DFT results

Within GGA-PBEsol, Fe on Ti's site in TiSi2 (Fddd) (with a the shortest axis and c the longest) (remark: not checked against measurements; it's magnetic in only some functionals) is found to have an E_f − E_f,min for Fe sites, Ti-rich limit bounded by zero native defect formation energy of 0.75 eV, an E_f − E_f,min for Fe sites, Si-rich limit bounded by zero native defect formation energy of 0.00 eV and a formation energy relative to the most stable Fe site, at the midpoint of the chemical potential range of 0.00 eV.

Within RPBE, the Fe_Al defect in Cu-Al compound CuAl2 (I4/mcm, #140) (remark: not checked against measurements) is found to have an E_f − E_f,min for Fe sites, Cu-rich limit bounded by zero native defect formation energy of 0.43 eV, an E_f − E_f,min for Fe sites, Al-rich limit bounded by zero native defect formation energy of 1.56 eV and a formation energy relative to the most stable Fe site, at the midpoint of the chemical potential range of 0.99 eV.

Fe on Sc's site in Al3Sc (Pm-3m) was studied in RPBE (remark: not checked against measurements), where its E_f − E_f,min for Fe sites, Al-rich limit bounded by zero native defect formation energy equals 0.00 eV, its E_f − E_f,min for Fe sites, Sc-rich limit bounded by zero native defect formation energy equals 2.50 eV and its formation energy relative to the most stable Fe site, at the midpoint of the chemical potential range equals 1.01 eV.